Computed values

At the AM05 level, PbSnO3 in Amm2 (-3.6% (001) biaxial strain, out-of-plane dimension fixed) shows a directionally averaged hole effective mass (harmonic mean) of 0.758 m_e, an E(ε) − E(0) of 38.44 meV/atom and a half-trace of the in-plane stress tensor (compression negative) of -13.23 GPa. At the PBEsol level, Sn2MgTeO6 in Fm-3m (with the lattice vectors of MgPb2TeO6) shows a directionally averaged hole effective mass (harmonic mean) of 0.557 m_e. At the PBEsol level, Ti2SnPb3O9 in Cmm2 shows a directionally averaged hole effective mass (harmonic mean) of 0.548 m_e. According to GFN1-xTB (tight binding), a free-standing 2D crystal of W2S3Se (both in-plane lattice constants changed by -2%) has a directionally averaged hole effective mass (harmonic mean) of 0.749 m_e, an E(ε) − E(0) of 10.53 meV/atom and an average in-plane stress (tensile positive) of -2.925 N/m.